First-principles data

r2SCAN run on SrZn2F6 in P-31m, no. 162, +1% [1-100] uniaxial strain finished: frequency of the lowest Γ-point optical mode (negative values denote imaginary frequencies) = 90.93 cm^-1, one-third of the trace of the high-frequency dielectric tensor = 2.182, static refractive index n(0) averaged over directions = 1.477
rigid-ion Morse (force field) run on NiSnO3 in R-3, -0.75% uniaxial strain along [11-20] finished: frequency of the lowest Γ-point optical mode (negative values denote imaginary frequencies) = 147.6 cm^-1
PET-OMAD-S (machine-learned potential) run on MgTiGa2 in P4/mmm, no. 123, +0.8% [001] uniaxial strain finished: frequency of the lowest Γ-point optical mode (negative values denote imaginary frequencies) = 143.1 cm^-1
HSE06 run on CoNiCuAl2 in P3m1, no. 156, sheared by +1.5% between the [0001] and [1-100] axes finished: frequency of the lowest Γ-point optical mode (negative values denote imaginary frequencies) = 161.6 cm^-1
B1WC run on TiRuAl2 in F-43m, at 12 GPa finished: frequency of the lowest Γ-point optical mode (negative values denote imaginary frequencies) = 230.5 cm^-1
PBEsol run on Ga2BN2P in Imm2, no. 44, +2% [001] uniaxial strain finished: frequency of the lowest Γ-point optical mode (negative values denote imaginary frequencies) = 164.4 cm^-1, lattice thermal conductivity at 300 K, averaged over x, y and z = 71.45 W/(m K), κl,avg (300 K, no isotope scattering) = 76.00 W/(m K)
Stillinger-Weber (force field) run on Cd3Hg2SSe4 in R3m, no. 160 finished: frequency of the lowest Γ-point optical mode (negative values denote imaginary frequencies) = 33.76 cm^-1
SevenNet-0 (machine-learned potential) run on CaScCu2Pb2 in P-3m1, no. 164, (0001)-plane biaxial strain: +1.5% finished: frequency of the lowest Γ-point optical mode (negative values denote imaginary frequencies) = 46.86 cm^-1